Calculations on Zn on Al's site next to interstitial H in alpha-Al2O3 (R-3c) (charge -1, spin 1/2, about C3 symmetry, nucleus: O with 3 Al at 1.81 to 1.91 Å and 1 Zn at 1.99 Å, 2.11 Å from the atom with the most spin, mean of 3 alike) with r²SCAN on HSE06 geometries (remark: this charge is never the stable one; in a test radical the isotropic part was over 25% off the all-electron value) yield an a_iso(¹⁷O) of -43.1 MHz and a uniaxial hyperfine constant b of the oxygen-17 nucleus (A∥ = a + 2b) of -10.8 MHz. With r²SCAN+rVV10, we obtain for a surface Ti atom (bonded to 9 Ti, and to 2 O and 3 C of the adsorbate; level with the adsorbate-free surface's top heavy atom) beside reacted Mo(CO)6 (split into C4MoO4 (on Ti), C (on Ti), O (on Ti) and CO (on Ti)) on uncovered (0001) face of titanium (at a coverage of 0.84/nm²) (remark: other products may be lower) a shortest Ti–Ti bond length of 2.79 Å, a largest bonded Ti–Ti distance of 3.04 Å, a minimum substrate–adsorbate bond length d(Ti–O) of 2.12 Å, a maximum bond length r_max(Ti–O_ads) of 2.13 Å, a minimum substrate–adsorbate bond length d(Ti–C) of 2.13 Å and a maximum bond length r_max(Ti–C_ads) of 2.19 Å. With r²SCAN-D4/SMD//B3LYP-D4, we obtain for the aqueous cleavage of the Si-N bond of Si(NH2)(OH)2-N(SiH3)2 (a cluster model of silicon nitride) by HF2⁻ with NH4⁺ (3 further explicit waters, etchant at 1 mol/L, its parts already together, associative path) (remark: this method missed its lab check) a relative Gibbs energy of intermediate 3 (adduct, 25 °C, separated reactants = 0) of -15.3 kJ mol⁻¹, a ΔG‡ of TS4 (Si–N bond scission) measured from the separated reactants at 25 °C of -7.7 kJ mol⁻¹ and a ΔGPC relative to isolated reactants (T = 25 °C) of -54.1 kJ mol⁻¹. With HSE06 on r²SCAN geometries, we obtain for an Sc atom inserted into amorphous Si₂N₂O (midgap Fermi level) (remark: not checked against measurements; a learned potential made the glass; the guest binds to a flaw of the glass in some cells) an equilibrium charge state of 1 e. With HSEsol, we obtain for a pair made of P on the Si site and Mg on the Si site in α-quartz SiO₂ (P3₂21, #154) (minimum-energy configuration at every charge state) (remark: not checked against measurements) a P_min (q = -1, EF at VBM), lowest principal value of the elastic dipole tensor Pij (P > 0 for expansion) of -2.4 eV, an elastic dipole P_mid (intermediate eigenvalue, positive for outward expansion of the crystal), charge -1, EF = VBM of 0.0 eV and a maximum eigenvalue of the elastic dipole tensor Pij for q = -1 and EF = E_VBM (positive = expansive) of 7.6 eV. Calculations on the WN/o-ZrO₂/WN stack in short circuit ((001)-oriented Pca2_1 film, W-terminated (0001) electrodes) (thickness 8 cation planes, NiAs-structured WN strained in plane to the ferroelectric, atomically sharp interfaces, monodomain, polarization with respect to the cubic fluorite phase) with TASK on r²SCAN+rVV10 geometries (remark: the same calculation in r2SCAN+rVV10 missed its lab check; the electrode is strained by up to 6.8%; includes any change in the interface's bonding) yield an n-type SBH difference between polarization states (away from minus toward the electrode) of -0.22 eV. With LAK on r²SCAN geometries, we obtain for an O atom (bonded to 2 Ga and 2 Zn; 3.02 Å from the defect) at an O vacancy (charge +2; the missing O was bonded to 4 Zn; nearest metals Zn at 2.3 Å, Zn at 2.5 Å, Zn at 2.7 Å, Zn at 2.7 Å and Ga at 3.3 Å) in amorphous Ga-Zn mixed oxide with a molar Ga-to-Zn ratio of 1:1 (remark: such values missed their lab check; a learned potential made the glass) a ¹⁷O quadrupolar coupling constant C_Q of 2.47 MHz. Calculations on the O atom (of those within 4 Å) whose 1s level changes most at an O vacancy (charge +2) in amorphous InGaZnO4 of low density (5.53 g/cm³) with r²SCAN with a full core hole (remark: such values missed their lab check; a learned potential made the glass; some sites include a lasting rearrangement of the glass) yield a 33-site average of the O K-shell photoabsorption threshold Eth (0.25 Mb crossing, 1 eV smearing, calibrated to the experimental ZnO peak position) of 531.80 eV, a 33-site minimum of the O K-shell photoabsorption threshold Eth (0.25 Mb crossing, 1 eV smearing, calibrated to the experimental ZnO peak position) of 530.36 eV, a maximum O K-edge absorption onset over 33 sites (cross-section threshold 0.25 Mb, 1 eV broadening, calibrated to the measured ZnO peak) of 533.22 eV, a variability (1 SD) of the O K-edge absorption threshold across 33 sites of 0.72 eV, a mean E_onset at the O K edge (3 sites bonded to 1 Ga + 3 Zn, threshold 0.25 Mb, broadening 1 eV, calibrated to expt. ZnO peak) of 532.46 eV and a mean E_onset at the O K edge (5 sites bonded to 2 In + 1 Ga, threshold 0.25 Mb, broadening 1 eV, calibrated to expt. ZnO peak) of 531.36 eV. With r2SCAN meta-GGA, we obtain for a pair made of a substitutional C dopant and a substitutional As dopant in diamond-cubic Ge (Fd3̄m, #227) (overall spin moment 1 μB when the defect charge is 0, 0 μB when it is -1) (remark: the pair isn't bound at some charges; such barriers missed their lab check, and real ones can be far lower) a classical barrier for electron capture at charge state 0 (configuration-coordinate diagram) of 0.01 eV, a Marcus activation energy for electron capture by the defect in charge state 0 of 0.01 eV and a Marcus barrier for valence-band hole capture by the -1 charge state of 0.26 eV. With DFT-LDA, we obtain for polar orthorhombic (Pca21) HfO2 with Y on 6.25% of the cation sites and Ta on 6.25% of the cation sites (clamped to the polar phase's (001) plane at 0% biaxial strain, in its own lowest orientation, one quasi-random Hf28Y2Ta2O64 cell) (remark: not checked against measurements) a theoretical band gap (counting any defect levels) of 3.73 eV. Calculations on K on Ta's site in amorphous Ta39Al14N47 (mean over sites) with PBEsol on r²SCAN geometries (remark: not checked against measurements; a learned potential made the glass; other atoms move most in some hops; some hops don't start from their lowest state; sites were chosen for an easy hop of the host's atom) yield a migration energy for exchange with a neighbouring Ta vacancy of 0.49 eV. With r²SCAN on HSE06 geometries, we obtain for Co on the B site in BN (F4̄3m, #216) (charge +1, spin 1/2, about Cs symmetry, nucleus: N with 3 B at 1.56 to 1.57 Å and 1 Co at 1.75 Å, 1.75 Å from the atom with the most spin, mean of 2 alike) (remark: in a test radical the isotropic part was over 25% off the all-electron value) an a_iso(¹⁴N) of -1.57 MHz and a ¹⁴N anisotropic hyperfine constant b (A∥ = a + 2b) of -2.00 MHz.